Compound; System; Theory; Remark; Result
the reaction AlH2(Me-amd)* → AlH(Me-amd)* + H* on Al/Co-terminated CoAl(110); Me-amd: N,N'-dimethylacetamidinate; harmonic transition-state theory on r²SCAN+rVV10//rev-vdW-DF2; "the same calculation in rev-vdW-DF2 missed its lab check on barriers; the slab's lower magnetic state isn't used"; "log10 of the reverse rate coefficient in s⁻¹ per surface site at 300 °C, for unit coverages of the reacting species 12.1; log₁₀ of the surface reaction probability per collision from the gas phase at 300 °C 0.0"
aqueous half-reaction [MnO4]⁻ + H⁺ + e⁻ ⇌ [MnO3(OH)]⁻; -; ωB97M-V/SMD//B3LYP-D4 with no outer waters; "this method missed its lab check; the method's mean absolute error on like measurements is 0.49 V"; E⁰ vs. standard hydrogen electrode 1.69 V
H2O on GaN(0001) with 75% of top Ga sites capped by NH2 and 25% by NH3; coverage 0.95 per nm², intact; rev-vdW-DF2//r²SCAN+rVV10; "not checked against measurements; the slab has an unscreened polarization field"; Ead (negative values indicate attraction to the surface) -0.31 eV
bare, unpassivated (100) MgO; "C atom (in C5H7O2; bonded to 3 H and C; one of 2 alike) of reacted acetylacetone (enol) (split into C5H7O2 (on Mg) and H (on O)), coverage 0.71 per nm²"; PBEsol ΔSCF on r²SCAN+rVV10 geometries; "not checked against measurements; other products may be lower"; C 1s XPS chemical shift vs. C bonded to 3 H and one C (1.49 Å bond to its heavy neighbor) in gaseous acetylacetone -1.69 eV
SiFCH3(ads) → CH3(ads) + SiF(ads) on Mo3Si(110) with Si termination; -; harmonic transition-state theory on rev-vdW-DF2; this method missed its lab check on barriers; "log₁₀ of the forward rate constant kf (s⁻¹) at 200 °C 1.8; log₁₀ of the forward rate constant kf (s⁻¹) at 300 °C 3.6; log₁₀ of the forward rate constant kf (s⁻¹) at 400 °C 4.9; log10 of the reverse rate coefficient in s⁻¹ per surface site at 300 °C, for unit coverages of the reacting species 4.4"
dissociative attachment of a free electron to an isolated CuBr molecule producing Cu and Br⁻; -; r²SCAN-D4//ωB97X-D3(BJ); not checked against measurements; thermodynamic energy threshold E_thr at 0 K 0.01 eV
Cl-terminated Si(001)-(2×1); "reaction AsH3(g) + Cl* → AsH2* + HCl(g) (exchange with a surface group; the two bonds swap partners) at a surface Ge atom next to Si, 2.36 nm² cell"; transition-state theory on rev-vdW-DF2//r²SCAN+rVV10; not checked against measurements; "log10 of the reaction rate per free site (s⁻¹) from the gas phase at 1 Torr and 400 °C -2.5; log10 of the reaction rate per free site (s⁻¹) from the gas phase at 1 Torr and 600 °C -1.3; log10 of the reaction rate per free site (s⁻¹) from the gas phase at 1 Torr and 800 °C -0.4; log10 of the reaction rate per free site (s⁻¹) from the gas phase at 1 Torr and 1000 °C 0.2"
the reaction H2O* + Cl* → HCl* + OH* on Al-terminated γ-TiAl(110); -; harmonic transition-state theory on RPBE//rev-vdW-DF2; -; log10 of the reverse rate coefficient in s⁻¹ per surface site at 300 °C, for unit coverages of the reacting species 10.1
Cl adsorbed on clean TiN(100), coverage 8.4 nm⁻²; reaction Cl(g) → Cl(surface), 0.71 nm² cell; r²SCAN+rVV10; not checked against measurements; mean ΔE_rxn from zero up to this coverage -3.64 eV
Σ3 [1-10]((55-7)/(-1-13)) asymmetric tilt GB of fcc Ag; -; GGA-PBEsol; "the same calculation in r2SCAN missed its lab check; may depend on the cell's size"; grain boundary energy 0.449 J/m²
transition state of the gas-phase oxidative addition Pt(CH3)2(cod) + SiH4 → PtH(SiH3)(CH3)2(cod); "singlet path; cod: 1,5-cyclooctadiene"; ωB97X-D3(BJ); -; "abs(ν_imag) 120 cm^-1; sum of Hirshfeld charges on the atoms of the first reactant 0.05 e"
gas-phase reaction Si(OCH3)3(CH2CH2CH3) + Si(OH)(CH3)(OSiH3)2 → Si(CH3)(OSiH3)2(OSi(OCH3)2(CH2CH2CH3)) + CH3OH; "second reactant: a molecular model of a silanol beside a methyl; surface modeled: a low-k organosilicate"; ωB97X-D3(BJ); -; "Si–O internuclear separation for the new bond in the first-listed product 1.63 Å; Mayer bond order of the first product's new silicon–oxygen bond 1.14; net atomic charge on the first product's reaction-site Si from Hirshfeld population analysis 0.52 e; d(H–O) of the new bond in the second product 0.96 Å; Mayer's bond order for the new hydrogen-oxygen bond in the second-listed product 0.98"
alpha-quartz silicon dioxide; Si-site Cu (Cu(Si)), net spin 4 μB at charge +1 and 3 μB at charge 0; HISS + one-dimensional multiphonon theory with HSE06 coupling; "the same atoms are lower as another defect; a lower electronic state was found; the carrier changes its orbital on the way; from an extrapolated curve; near or past the s-wave limit, so it only shows fast capture; depends on where the coupling is taken; such values missed their lab check badly, and real capture can be far faster"; σp (direct multiphonon, 300 K, q = 0) 1.7e-14 cm²
the reaction NiO(dmap)* → Ni(dmap)* + O* on Ni(111); dmap: 1-dimethylamino-2-propoxide; harmonic transition-state theory on RPBE//rev-vdW-DF2; -; "log₁₀ of the forward rate constant kf (s⁻¹) at 200 °C 10.5; log₁₀ of the forward rate constant kf (s⁻¹) at 300 °C 10.9; log₁₀ of the forward rate constant kf (s⁻¹) at 400 °C 11.2; log10 of the reverse rate coefficient in s⁻¹ per surface site at 300 °C, for unit coverages of the reacting species 11.0"
near-interface Ge dangling-bond defect backed by one Ge and two Si at SiO2 on relaxed Si0.75Ge0.25(001); 1.4 Å into the Si0.75Ge0.25 from interface 1; HSE; "one site in one model; this method failed its lab check on Si and SiC"; "ε_vert(+1→0) − E_VBM(Si0.75Ge0.25) 0.44 eV; reorganisation energy released in charge state 0 after vertical charge transition from +1 0.28 eV; ε_vert(0→+1) − E_VBM(Si0.75Ge0.25) -0.20 eV; reorganisation energy released in charge state +1 after vertical charge transition from 0 0.36 eV; ΔQ (+1/0) 4.0 amu^½ Å"
Si(111), with one F on each top Si atom; etch step (*Si)3Si• + SF4(g) → (*Si)3SiF + SF3(g) (the dangling bond taking F from SF4), 1.15 nm² cell; HSE06-D3(BJ)//r²SCAN+rVV10 with a ωB97M-V cluster correction; not checked against measurements; "energy of adsorption before the reaction step (negative if bound) -0.29 eV; net reaction energy including product desorption, relative to the separated reactants -1.61 eV; reaction energy to the adsorbed products, referenced to the separated reactants, excluding desorption -1.76 eV; energy of the desorbed gaseous product relative to its adsorbed state 0.15 eV"